Calculated properties

Task: estimate the HISS result for the H interstitial near the interface between HfO2/SiO2 and Si0.75Ge0.25(001) strained to Si (1.4 Å into the amorphous SiO2 from interface 4, the lower (001) face of Si0.75Ge0.25 against SiO2, bonded to 1 Si at charge +1, bonded to 1 Si at charge -1) (remark: one site in one model; shallow levels aren't counted; its rebonding leaves an atom further out short of a bond).
Answer: stable defect charge at EF − EV = 0, with EV that of Si0.75Ge0.25 1 e and stable charge state at the CBM of Si0.75Ge0.25 -1 e

Q: What does r2SCAN give for a Si vacancy near the relaxed Si0.75Ge0.25(001)/SiO2 interface (7.9 Å into Si0.75Ge0.25 from interface 1, local environment 1 Ge + 3 Si) (remark: one site in one model; shallow levels aren't counted; the defect moves or rebonds away from this site)?
A: The stable defect charge at EF − EV = 0, with EV that of Si0.75Ge0.25 is 0.00 e and the stable charge state at the CBM of Si0.75Ge0.25 is -2 e.